Simulation summary

At the scalar-relativistic MP2 level, a free pair of neutral iron and germanium atoms (lowest-energy state found, zero impact parameter, as a function of c.m. collision energy) (remark: not checked against measurements; less sure, as one determinant describes the pair poorly) shows a r_min at 3 eV of 1.681 Å and a r_min at 30 eV of 1.232 Å.
At the r2SCAN level, an (010)-oriented 180° domain boundary in polar orthorhombic ZrO₂, space group Pca2_1 (with the tetragonal pattern reversed and the polar layers shifted by half a cell, strained across the polar axis by -1.5% along a and 0% along b) (remark: not checked against measurements) shows a polarization step across the wall, oxygen staying in its cation tetrahedron of 108.4 μC/cm2.
At the PBEsol on rescaled r2SCAN geometries level, a freestanding nanowire (growth direction [100], diameter 0.75 nm) of Cu (Fm3̄m) (14 atoms per period) (remark: not checked against measurements) shows a per-atom excess energy E_exc vs. bulk (0 K) of 0.773 eV atom⁻¹ and an excess energy normalized by the nominal surface area at 0 K of 2.06 J/m^2.
According to ωB97M-V//ωB97X-D3(BJ), gas-phase formation of a rearranged SiH₃O⁺ ion via e⁻ + AlH₂(OSiH₃) → AlH₂ + SiH₃O⁺ + 2e⁻ (remark: not checked against measurements) has a thermodynamic threshold energy at 0 K of 11.98 eV.
At the r2SCAN level, a substrate-free layer, 0.73 nm thick, parallel to the (010) plane of TiSi (Pnma) (thickness of 4 atomic planes) (remark: this method missed its lab check on elements' work functions) shows a work function of 3.96 eV.
According to r2SCAN-D4//PBE0-D3(BJ), the gas-phase reaction GaH2(OtBu) → GaH2 + OtBu (remark: not checked against measurements) has a bond strength as the dissociation enthalpy at T = 298 K of 377.5 kJ/mol.
According to r2SCAN+rVV10, iPrOH adsorbed on α-cristobalite SiO2(101) with 2.4 OSiMe3 and 2.4 OH per nm² (intact molecule, surface coverage 0.61 nm^-2) (remark: one of several forms of this termination) has a q_ads (Bader, net) of 0.03 e and an adsorption-induced vacuum level shift of -0.10 eV.
According to B3LYP-D4/C-PCM, the second transition state in the aqueous cleavage of the In-O bond of In(OH)F(H2O)-OIn(OH)2(H2O) (a cluster model of In2O3) by HCl (3 further explicit waters, etchant at 1 mol/L, its parts already together, a path on which the metal first binds the new group; at this point: In-O breaks) has an In–O(leaving group) distance of 2.972 Å and an absolute value of the imaginary frequency of 96 cm^-1.
According to r2SCAN + SOC + Boltzmann transport with a constant mean free path, SrRu₂P₂ (I4/mmm) (r2SCAN-relaxed structure) (remark: the same calculation in r2SCAN missed its lab check) has a 295 K Hall concentration (unsigned, from the mean Hall coefficient) of 3.50 ×10²² cm⁻³ and a Hall mobility per nm of mean free path at 295 K of 0.877 cm2/V·s.
At the LAK on r2SCAN geometries level, a Zn atom (neighbours O at 1.93, 1.95, 1.95 and 2.11 Å; nearest metal Zn at 2.75 Å; 3.79 Å from the defect) at an O vacancy (charge +1; the missing O was bonded to 1 Ga and 2 Zn; nearest metals Ga at 1.6 Å, Zn at 1.8 Å, Zn at 2.3 Å, Ga at 3.1 Å and Ga at 3.5 Å) in amorphous gallium-zinc oxide (1:1 Ga:Zn) (remark: a learned potential made the glass; this form is never the stable one in HSE06) shows a s-like net spin within the atom's PAW radius of -0.001 electrons, a p spin population ρ_p inside the atom's PAW sphere of -0.001 electrons and a d-projected spin population within the atomic PAW sphere of 0.001 electrons.
At the optB88-vdW//r2SCAN+rVV10 level, the reaction O-H* + Hf(NMe2)4 → O-Hf(NMe2)3* + HNMe2 (Hf(NMe2)4 = tetrakis(dimethylamido)hafnium) at a full inhibitor layer of 3-hexyne (bound by hexyne + H* → C6H11*; 2.7 per nm²), less one molecule per cell, on amorphous TiO₂ with 4.1 OH/nm² (surface cell area 1.46 nm²) (remark: not checked against measurements; one patch of a glass that a learned potential made) shows an energy change of reaction from isolated reactants to adsorbed products of -2.71 eV.
At the transition-state theory on rev-vdW-DF2//r2SCAN+rVV10 level, the reaction [C5H7O2]* + Ru(dmbd)(CO)3 → [C5H7O2]Ru(dmbd)(CO)2* + CO (Ru(dmbd)(CO)3 = tricarbonyl(2,3-dimethylbutadiene)ruthenium) at a full inhibitor layer of acetylacetone (enol) (bound by Hacac + NH2* → C5H7O2* + NH3; 3.4 per nm²), less one molecule per cell, on a-Si₃N₄ with an areal density of 4.3 per nm² for NH₂ and 4.3 per nm² for NH (in-plane cell area 1.16 nm², pressure of the gas 10 Pa) (remark: not checked against measurements; its edge-sharing tetrahedra may be unusually reactive; one patch of a glass that a learned potential made; the slab has a lower form; with estimated vibrations) shows an Arrhenius activation energy for product desorption into the gas phase at 250 °C of 0.13 eV and a log10 of the first-order rate constant for desorption of the gaseous product in s⁻¹ at 250 °C of 12.9.